Computed values

Calculations on Zn2SnGeO6 in R3 with PBE+D3 yield a calculated band gap of 1.2 eV.